{"compound": "monoclinic (P21/c) HfO2 with Si on 6.25% of the cation sites", "system": "clamped to the polar phase's (001) plane at 0% biaxial strain, in its own lowest orientation, one quasi-random Hf30Si2O64 cell", "method": "r2SCAN+rVV10", "remark": "not checked against measurements", "energy relative to the polar Pca21 film [meV per formula unit]": -18.6}